DFT results

a-SiO<sub>2</sub>, 1.4 free OH per square nanometre, ligand transfer O* + SF4 → O-SF3* + F*, which hands F to a top Si atom (originally bonded to 4 O), A = 1.45 nm² per surface cell; ωB97M-V//r2SCAN+rVV10 (remark: not checked against measurements; one patch of a glass that a learned potential made; other bonds change too; the site is in a strained three-membered ring; the surface is metastable, as it has a lower form); reverse activation energy: 1.75 eV
silicon (100)-(2×1) with a single hydrogen on each dimer atom, etch step Cl(g) → Cl (on its neighbour Si), with none of the surface's bonds parted (the first reaction of Cl• near the Si-Si back bond of (*Si)2SiCl2; once the site has reacted with 1 HCl), A = 1.18 nm² per surface cell; RPBE//r2SCAN+rVV10 (remark: r2SCAN+rVV10 missed its lab check on barriers; a barrierless path may exist; a structure isn't fully relaxed; another bond may react more easily; its electronic state is in doubt; semilocal DFT tends to lower or remove radicals' barriers; the etchant has already bound at the start; the saddle covers only part of the step; the saddle may be that of another motion); reverse activation energy: 0.10 eV